Computed values

With r2SCAN meta-GGA, we obtain for ordered Ni2Ge0.5Sn0.5 (space group P-6m2) (at 7.5 GPa) a V/N of 12.1 Å^3/atom.

Calculations on B2 cobalt aluminide (space group Pm-3m) with AM05 yield a V/N of 11.3 Å^3/atom.

With rev-vdW-DF2, we obtain for ReWTe4 (space group P-6m2) a V/N of 25.7 Å^3/atom.

Calculations on GaSc4B2N7 (space group Cm) with GGA-PBE yield a V/N of 11.7 Å^3/atom.